DFT results

## corundum (aluminum(III) oxide), pair made of a substitutional Ca impurity at the Al site and a substitutional Ge impurity at the Al site, in its lowest form at each charge
HSE06 hybrid DFT results
remark: not checked against measurements
formation energy relative to the unstrained crystal at -1.5% hydrostatic volume strain, defect charge 0: 317 meV
formation energy relative to the unstrained crystal at +1.5% hydrostatic volume strain, defect charge 0: -310 meV
change in defect formation energy at -2% biaxial strain in the (001) plane for charge state 0: 831 meV
change in defect formation energy at +2% biaxial strain in the (001) plane for charge state 0: -796 meV
formation enthalpy change of the defect in charge state 0 with uniaxial loading along [100] to -1% strain, preferred orientation: 142 meV
formation enthalpy change of the defect in charge state 0 with uniaxial loading along [100] to +1% strain, preferred orientation: -143 meV